Q: What does r2SCAN meta-GGA give for a Si dangling bond (backed by three Si, a centre of the Pb family) near the interface of model 2 of the SiO2/Si(111) interface (distance from interface 2 into the Si: 1.1 Å) (remark: one site in one model; the same calculation in HSE06 failed its lab check)?
A: The Et − Ev (0/-1), Si is 0.74 eV.

Q: What does HSE06 hybrid DFT give for a silicon dangling bond with back bonds to two silicon atoms and one oxygen atom near the interface of HfO2/nitrided SiO2 on (001) silicon (bottom interface Si(001)/SiO2, no. 4, 0.4 Å on the Si side) (remark: one site in one model; this method failed its lab check)?
A: The Et − Ev (+1/0), Si is 0.24 eV and the Et − Ev (0/-1), Si is 1.09 eV.

Task: estimate the HSE06 hybrid DFT result for V_Si near the Si3N4/Si(001) interface (Δz = 2.5 Å into Si from interface 2, site with coordination 4 (all Si)) (remark: one site in one model; one charge is only metastable; includes a wider rearrangement of the stack; not converged with the cell's size; this method missed its lab check).
Answer: Et − Ev (0/-1), Si 1.14 eV, trap level depth Ec − Et for the 0/-1 transition, relative to Ec of silicon -0.01 eV, Fermi level above the amorphous Si3N4 VBM at which charge states 0 and -1 have equal formation energy 2.56 eV and energy from the 0/-1 transition level up to the amorphous Si3N4 CBM 1.89 eV

Task: estimate the r2SCAN meta-GGA result for an N vacancy near the interface of Si4O5N2 on Si(001) (2.1 Å into the amorphous Si4O5N2 from interface 1, at a site bonded to 3 Si) (remark: one site in one model; the defect moves or rebonds away from this site; includes a wider rearrangement of the stack; not converged with the cell's size; the same calculation in HSE06 missed its lab check).
Answer: Et − Ev (0/-1), Si 0.68 eV